{"compound": "aqueous [Y(C10H12N2O8)(H2O)2]⁻", "system": "dodecahedral, singlet, ligand bound by 2 amine N and 4 carboxyl O; ligand, in any protonation state: ethylenediaminetetraacetate", "method": "B3LYP-D4/C-PCM with no outer waters", "O–H bond length of the H with the most positive partial charge [angstrom]": 0.971, "zero-point energy [kJ mol⁻¹]": 748.5, "yttrium coordination number (CN)": 8}